Calculated properties

Ag3ZrF10 (P-3m1) / DFT (r2SCAN) / density ρ: 4.85 g cm⁻³ / energy relative to competing phases: 160 meV per atom / atomization energy per atom: 3.79 eV per atom